First-principles data

Compound & Symmetry & System & Method & Remark & Result \\
\hline
cubic niobium stannide & - & substitutional Na impurity at the Sn site (NaSn), with 12.5% sodium & DFT-PBEsol & - & density of states within about 0.4 eV of the Fermi level 1.179 states/eV per atom \\
CoSi4 & I4/mmm, No. 139 & substitutional Zn impurity at the Co site (ZnCo), sublattice concentration 1/5 & DFT-PBEsol & - & substitution energy 3.88 eV \\
BeHg3Te4 & I-42m, No. 121 & (100) surface, 9.4 Å thick layer & DFT-HSE06 & - & calculated band gap 1.39 eV \\
Fe2CoNi & Pmmm, No. 47 & (110) surface, 6.1 Å thick layer & vdW-DF2 & doubtful: it includes the strain energy of another functional's geometry & surface energy 1.75 J/m2 \\
TiSi2C3 & P3m1, No. 156 & - & r2SCAN0 & - & calculated widest gap near the Fermi level 2.759 eV; calculated gap between filled and empty levels 2.759 eV \\
MnSbS2Cl & Pnma, No. 62 & - & DFT-HSE06 & not the ground state & calculated band gap 2.15 eV \\
Ga2AlAs3 & P31m, No. 157 & (10-10) surface, 18.0 Å thick layer & DFT-PBEsol & - & ionization potential 5.01 eV \\
Ba2Mg17 & R-3m & Ca substituting for Ba, 1 in 4 & DFT-r2SCAN & - & substitution energy 0.50 eV \\
Au2In & Cmc21, No. 36 & substitutional Ge impurity at the In site (GeIn), sublattice concentration 1/12 & DFT-r2SCAN & - & substitution energy 0.60 eV \\
TiCr2Te5S & Cm, No. 8 & - & r2SCAN+rVV10 & - & density of states within about 0.4 eV of the Fermi level 0.409 states/eV per atom; spin polarisation near the Fermi level 19.25 %; largest spin moment on one atom 3.130 μB \\
Rh4MnNiSe12 & P-1, No. 2 & - & DFT-PBEsol & - & mean distance from Mn to its 6 nearest neighbours 2.374 Å \\
SrRh2SiGe & I4mm, No. 107 & neutral vacant Ge site (VGe), 25 atoms per supercell & AM05 & - & density of states within about 0.4 eV of the Fermi level 0.395 states/eV per atom \\
DyNi2Si2 & I4/mmm, No. 139 & - & HISS & - & magnetic moment 1.04 μB/atom \\
InCdTiCl6 & P312, No. 149 & - & DFT-HSE06 & - & magnetic moment 0.11 μB/atom \\
Ba4P2S & I41/amd & neutral Ba vacancy, 28-atom cell & DD-r2SCANH & doubtful: differences from other cells or methods may come from unequal k-meshes, smearings or other settings & largest spin moment on one atom 0.631 μB \\
ScZrRuCo & P4mm & (110) surface, 6.7 Å film & PBEsol+DMFT & - & largest lasting moment of a d shell in the paramagnet 0.308 μB; largest instantaneous moment of a d shell 1.463 μB; mass enhancement of the quasiparticles 1.235 \\
tavorite-type LiFeSO4F & - & neutral vacant S site (VS), 32 atoms per supercell & DFT-HSE06 & doubtful: a reported test of magnetic order or of stability may not show what is said of it & net spin moment of the cell 0.000 μB; largest spin moment on one atom 4.095 μB \\
ordered Cd0.8Zn0.2Te & I-4, No. 82 & (100) surface, 15.2 Å thick layer & DFT-HSE06 & - & surface energy 0.49 J/m2 \\
Ca4PtAu & - & (101) film, about 12 Å thick ({111} on the underlying cubic axes), with Y for the outermost Ca & HSEsol+SOC & - & work function 2.81 eV \\
molybdenum(IV) telluride & P-6m2, No. 187 & 2D form, number of layers: 3 & DFT-HSE06 & doubtful & electron effective mass 0.52 m_e \\
CuHgF5 & C2/m, No. 12 & substitutional Ag impurity at the Hg site (AgHg), sublattice concentration 1/4 & SCAN0 & - & calculated widest gap near the Fermi level 2.687 eV; calculated gap between filled and empty levels 2.687 eV; net spin moment of the cell 2.997 μB; largest spin moment on one atom 1.318 μB \\
Cu2HgSiTe2S2 & Fmm2 & - & AM05 & doubtful: it includes the strain energy of another functional's geometry & energy of mixing from Cu2HgSiTe4 and Cu2HgSiS4 in the I-42m structure 50.01 meV/atom \\
Sr2Ag & I4/mcm, No. 140 & - & HSE12s & - & density of states within about 0.2 eV of the Fermi level 0.751 states/eV per atom \\
Au3In2Bi2 & C2/m, No. 12 & - & DFT-PBEsol & - & formation energy -0.06 eV/atom \\
ordered CdSn0.5Si0.5P2 & I-4, No. 82 & - & DFT-PBEsol & - & volume 22.9 Å³/atom \\
HfSnPtSe6 & R3, No. 146 & 2D form, 1-layer & optB88-vdW & - & electron affinity 4.97 eV \\
SrMgH4 & Cmc21, No. 36 & (010) surface, 6.6 Å thick layer & MACE-MPA-0 (machine-learned potential) & - & surface energy 0.46 J/m2 \\
ordered Hf0.8Ti0.2S0.8Se1.2 & P3m1, No. 156 & neutral vacant Hf site (VHf) (site 1 of 4), 45 atoms per supercell & rVV10 & - & density of states within about 0.4 eV of the Fermi level 0.208 states/eV per atom \\
Mn2Cr3WB8 & C2, No. 5 & - & DFT-PBEsol & - & density 7.814 g/cm³; mean distance to the nearest neighbour 1.918 Å; lattice constant a 4.169 Å; lattice constant b 13.11 Å; lattice constant c 4.170 Å; β of the conventional cell 90.07 ° \\
ordered Sn0.6Ge0.4Se2 & P-3m1, No. 164 & - & DFT (LDA) & - & density of states within about 0.4 eV of the Fermi level 0.336 states/eV per atom \\
HfAuCuIn & F-43m & (110) surface, 4.6 Å film & optB88-vdW & - & density of states within about 0.2 eV of the Fermi level 0.688 states/eV per atom \\
indium sesquitelluride & R-3c, No. 167 & (0001) surface, 6.7 Å thick layer & DFT (LDA) & - & electron affinity 5.31 eV \\